First-principles data

According to HSE06, an Os substitutional on Zr (Os_Zr) in monoclinic ZrO₂ (space group No. 14) (charge +1, spin 3/2, about C1 symmetry, nucleus: O with 1 Os at 1.90 Å and 2 Zr at 2.12 to 2.23 Å, 1.9 Å from the atom with the most spin) has a smallest-magnitude principal value of the ¹⁷O hyperfine tensor of 5.62 MHz, an oxygen-17 hyperfine interaction tensor eigenvalue with the middle absolute value of -8.89 MHz, a largest-magnitude principal value of the ¹⁷O hyperfine tensor of -12.7 MHz and a core-polarization contribution to the ¹⁷O isotropic hyperfine coupling constant of 7.48 MHz.

At the rev-vdW-DF2 level, the reaction SiCH3* + H* → CH4* + Si* on Co/Si-terminated CoSi2(110) shows a transition-state C–Si bond length for the bond being broken of 2.11 Å, a C-H separation at the saddle point for the nascent bond of 1.46 Å, a magnitude of the imaginary vibrational wavenumber at the saddle point, slab kept rigid of 1248 cm-1, a q_ads(TS), net Bader charge of 0.23 e and a ZPE difference between transition state and initial state of -0.07 eV.

At the r2SCAN level, an O atom (of a hydroxyl; neighbours Ga at 2.05 Å (which has 5 O), In at 2.25 Å (3 O), In at 2.28 Å (6 O); H at 1.021 Å; 1.02 Å from the defect) at interstitial H (charge -1; as a hydroxyl; nearest metals Ga at 2.3 Å, Ga at 2.5 Å, In at 2.6 Å, In at 3.1 Å and In at 3.2 Å) in a-In–Ga–Zn–O with cation ratio In:Ga:Zn = 3:2:1 (remark: not checked against measurements; a learned potential made the glass; metals trap two of the electrons, and in HSE06 such forms are almost never as stable as charge +1; includes a lasting rearrangement of the glass; without the cell's charged background, about 0.2 eV higher per unit of positive charge; with the core hole its sign may differ) shows an initial-state chemical shift of the O 1s binding energy from its mean in the defect-free film of 0.25 eV and an O 1s binding energy shift in the initial-state approximation, relative to the same atom without the defect of 0.20 eV.

At the rev-vdW-DF2//r²SCAN+rVV10 level, the reaction Cl(g) → Cl(surface) on InP(110) slab, initially bare, with Cl surface coverage of 2.7 atoms per square nanometre (1.47 nm² cell) (remark: r2SCAN+rVV10 missed its lab check on metals; a rebuilt layer, which a real surface needn't reach) shows a mean reaction energy between zero coverage and this coverage of -3.29 eV.